Computed values

Mg14BiSb [P-6m2] | DFT-r2SCAN | principal EFG component Vzz at the Bi site: 16.0 ×10²¹ V/m² | EFG asymmetry parameter η at the Bi site: 0.00 | absolute value of the nuclear quadrupole coupling constant of bismuth: 163 MHz | highest Bi NQR frequency: 27.2 MHz | principal EFG component Vzz at the Sb site: 5.59 ×10²¹ V/m² | EFG asymmetry parameter η at the Sb site: 0.00
Y5GeS4 [No. 87] | DFT-r2SCAN | principal EFG component Vzz at the Ge site: 2.04 ×10²¹ V/m² | EFG asymmetry parameter η at the Ge site: 0.00 | absolute value of the nuclear quadrupole coupling constant of germanium: 9.68 MHz | highest Ge NQR frequency: 1.61 MHz | principal EFG component Vzz at the S site: -0.57 ×10²¹ V/m² | EFG asymmetry parameter η at the S site: 0.91
Rb3ScU2S6 [C2/m] | r2SCAN+rVV10 | principal EFG component Vzz at the Sc site: 0.15 ×10²¹ V/m² | EFG asymmetry parameter η at the Sc site: 0.15 | absolute value of the nuclear quadrupole coupling constant of scandium: 0.822 MHz | highest Sc NQR frequency: 0.176 MHz
Ti3Pt2Zn [No. 51] | DFT-r2SCAN | principal EFG component Vzz at the Zn site: -1.64 ×10²¹ V/m² | EFG asymmetry parameter η at the Zn site: 0.70 | absolute value of the nuclear quadrupole coupling constant of zinc: 4.83 MHz | highest Zn NQR frequency: 1.34 MHz